First-principles data

r2SCAN-D4//ωB97X-D3(BJ) predicts that the gas-phase dissociation Bi(vinyl) → Bi + C2H3 (remark: not checked against measurements) has a 0 K bond dissociation energy of 2.04 eV.